According to PBEsol, Ti7NiSi8 in Pm, #6 (-0.75% biaxial strain in the (001) plane) has a density of states within about 0.4 eV of the Fermi level of 0.558 states/eV per atom, an energy relative to the unstrained cell of 1.620 meV/atom and a mean in-plane stress, positive in tension of -2.078 GPa. At the PBE+D3(BJ) level, CdTe5 in Pmna, #53 (+1% uniaxial strain along [010], other dimensions held) shows a density of states within about 0.4 eV of the Fermi level of 0.514 states/eV per atom and a uniaxial stress, positive in tension of 0.857 GPa. At the PW91 level, CdCoO3 in P4/mmm, #123 (started as P4/mmm) shows a density of states within about 0.4 eV of the Fermi level of 0.537 states/eV per atom, a spin polarisation near the Fermi level of -66.85 % and a largest spin moment on one atom of 1.731 μB. At the r2SCAN level, Au2CuSn3 in Cm, #8 (-1% biaxial strain in the (010) plane) (remark: doubtful) shows a density of states within about 0.4 eV of the Fermi level of 0.354 states/eV per atom. According to PBEsol, TaRuO4 in P21/c, #14 (remark: doubtful) has a density of states within about 0.4 eV of the Fermi level of 0.535 states/eV per atom and a spin polarisation near the Fermi level of -30.90 %. According to r2SCAN, NbO2 in Pbcn, #60 has a density of states within about 0.4 eV of the Fermi level of 0.527 states/eV per atom. At the r2SCAN level, Hf5ZrN6 in C2/m, #12 shows a density of states within about 0.4 eV of the Fermi level of 0.289 states/eV per atom. At the r2SCAN level, B2NAs in P3m1, #156 (at 2 GPa) shows a density of states within about 0.4 eV of the Fermi level of 0.149 states/eV per atom. According to PBE, HfTaSi in Pnma (on the lattice of HfMoSi) has a density of states within about 0.4 eV of the Fermi level of 0.490 states/eV per atom. At the r2SCAN level, Zr2TiN3 in C2/m, #12 shows a density of states within about 0.4 eV of the Fermi level of 0.347 states/eV per atom. According to TPSS, Sn5Ge in Cm, #8 (+2.4% biaxial strain in the (010) plane) has a density of states within about 0.4 eV of the Fermi level of 0.117 states/eV per atom. According to r2SCAN, Sr3CuFe2O6 in P4/mmm, #123 (+1.6% biaxial strain in the (001) plane) has a density of states within about 0.4 eV of the Fermi level of 0.183 states/eV per atom, a spin polarisation near the Fermi level of -34.76 % and a largest spin moment on one atom of 3.207 μB. According to rev-vdW-DF2, As2AlB3N6 in P3m1, #156 (at 1 GPa) has a density of states within about 0.4 eV of the Fermi level of 0.191 states/eV per atom. At the SCAN level, Mg5Co9P7 in P-6, #174 (-2% uniaxial strain along [0001]) shows a density of states within about 0.4 eV of the Fermi level of 0.597 states/eV per atom. At the LAK level, FeTaO2Te2 in P2/m shows a density of states within about 0.4 eV of the Fermi level of 0.451 states/eV per atom and a largest spin moment on one atom of 3.201 μB. At the SCAN level, Ta2ZrTiO8 in Pmm2, #25 (remark: doubtful) shows a density of states within about 0.4 eV of the Fermi level of 0.502 states/eV per atom and a spin polarisation near the Fermi level of 27.39 %. According to PBE, Ni9Al3C in P4/mmm, #123 (at 6 GPa) has a density of states within about 0.4 eV of the Fermi level of 0.617 states/eV per atom. At the r2SCAN level, NiO in P4/mmm (on the lattice of SnO) shows a density of states within about 0.4 eV of the Fermi level of 0.607 states/eV per atom, a spin polarisation near the Fermi level of -56.33 % and a largest spin moment on one atom of 1.164 μB. In the lab, unstrained NiO (Fm-3m) shows an ordered moment of 1.8 μB (for Ni, antiferromagnetic). According to MS2, PbSi2 in P3m1, #156 has a density of states within about 0.4 eV of the Fermi level of 0.147 states/eV per atom. According to r2SCAN, ordered Ta0.5Nb0.5P in P-6, #174 has a density of states within about 0.4 eV of the Fermi level of 0.356 states/eV per atom. According to PBEsol, HfZrTi2Si2Ge2 in Pm, #6 (-1% biaxial strain in the (100) plane) has a density of states within about 0.4 eV of the Fermi level of 0.377 states/eV per atom. According to PBE, HfZrTi2Si8 in Cm, #8 (+0.5% biaxial strain in the (001) plane) has a density of states within about 0.4 eV of the Fermi level of 0.286 states/eV per atom, an energy relative to the unstrained cell of 0.708 meV/atom and a mean in-plane stress, positive in tension of 1.530 GPa. According to r2SCAN, Ta3NbV2N6 in P321, #150 (remark: doubtful) has a density of states within about 0.4 eV of the Fermi level of 0.190 states/eV per atom. According to PBE+D3(BJ), Mo3ReS7Se in P3m1, #156 (+1% biaxial strain in the (0001) plane) (remark: doubtful) has a density of states within about 0.4 eV of the Fermi level of 0.274 states/eV per atom and a spin polarisation near the Fermi level of 18.18 %. At the r2SCAN level, Li3Ti8O16 in P-4m2, #115 (+3% uniaxial strain along [001]) shows a density of states within about 0.4 eV of the Fermi level of 0.286 states/eV per atom. At the LAK level, Ru4PdNi3Si4 in Pm, #6 (+0.5% uniaxial strain along [010]) shows a density of states within about 0.4 eV of the Fermi level of 0.646 states/eV per atom. According to PBEsol, ReSSe in P3m1 (on the lattice of WSSe) has a density of states within about 0.4 eV of the Fermi level of 0.771 states/eV per atom, a spin polarisation near the Fermi level of 3.27 % and a largest spin moment on one atom of 0.275 μB. At the PBEsol level, MgCo6Ge6 in P6/mmm shows a density of states within about 0.4 eV of the Fermi level of 0.637 states/eV per atom. According to PBEsol, Co2Ir in I4/mmm (at 5 GPa) has a density of states within about 0.4 eV of the Fermi level of 1.329 states/eV per atom and a largest spin moment on one atom of 1.433 μB. According to PBE, Ta3VS10 in P4mm has a density of states within about 0.4 eV of the Fermi level of 0.467 states/eV per atom, a spin polarisation near the Fermi level of 22.16 % and a largest spin moment on one atom of 0.878 μB. According to PBEsol, Co2SnSi in Imm2 has a density of states within about 0.4 eV of the Fermi level of 0.671 states/eV per atom. At the LDA level, TaSi5C3Ge3 in Cm, #8 shows a density of states within about 0.4 eV of the Fermi level of 0.306 states/eV per atom.